* TiC(001)/P4mm-KNbO<sub>3</sub>(001)/TiC(001) capacitor under short-circuit boundary conditions, 17 cation planes thick, ending in NbO2, rock-salt TiC strained to fit the film, abrupt single-domain model, at the interface that the polarization points toward: r²SCAN+rVV10 (remark: not checked against measurements; the electrode is strained by up to 8.1%) number of contacts from film Nb to electrode Ti, normalized by interface area 25.4 per nm², length of the shortest contact between niobium in the film and titanium in the electrode 3.00 angstrom, ⟨d⟩ of Nb(film)–Ti(electrode) contacts 3.00 angstrom